an extra Cl atom in amorphous Ru80P20, in one cell, at the highest saddle of the easiest endless path, with nearby atoms Ru 2.25, Ru 2.27, Ru 2.29, Ru 2.37 Å away, without zero-point energy | RPBE on rescaled r2SCAN geometries (remark: not checked against measurements; for H in metallic glasses such barriers are mostly above the measured ones; a learned potential made the glass) | permeation activation energy (per atom, referenced to gas-phase Cl₂) 3.72 eV
single Cl atom inserted into amorphous Ta₅₀C₂₅N₂₅, in one cell, at the highest saddle of the easiest endless path, with nearby atoms Ta 2.44, Ta 2.48, C 2.49, Ta 2.51, Ta 2.62, N 2.70, C 2.76, N 2.77, C 2.79, Ta 2.83, Ta 3.00 Å away, without zero-point energy | RPBE on rescaled r2SCAN geometries (remark: not checked against measurements; for H in metallic glasses such barriers are mostly above the measured ones; a learned potential made the glass) | permeation activation energy (per atom, referenced to gas-phase Cl₂) 4.47 eV
single He atom inserted into amorphous W₂N, zero-point energy omitted, average of the model structures | PBEsol on rescaled r2SCAN geometries (remark: not checked against measurements; leaves out a cell with no converged saddle; for H in metallic glasses such barriers are mostly above the measured ones; a learned potential made the glass) | permeation activation energy E_perm per helium atom, from the gas phase 4.12 eV | diffusion barrier 3.13 eV
single Br atom inserted into amorphous W₂N, in one cell, at the highest saddle of the easiest endless path, with nearby atoms W 2.37, W 2.38, W 2.43, N 2.46, N 2.50, W 2.92, W 3.00 Å away, without zero-point energy | r2SCAN meta-GGA (remark: not checked against measurements; the glass itself settled at a saddle, which makes this unsure; an unconverged hop may be higher; for H in metallic glasses such barriers are mostly above the measured ones; a learned potential made the glass) | permeation activation energy (per atom, referenced to gas-phase Br₂) 5.62 eV
single Br atom inserted into amorphous TiSi, in one cell, at the highest saddle of the easiest endless path, with nearby atoms Ti 2.43, Si 2.53, Ti 2.64, Si 2.68, Ti 2.79, Ti 2.80, Ti 2.82 Å away, without zero-point energy | RPBE on rescaled r2SCAN geometries (remark: not checked against measurements; for H in metallic glasses such barriers are mostly above the measured ones; a learned potential made the glass) | permeation activation energy (per atom, referenced to gas-phase Br₂) 3.58 eV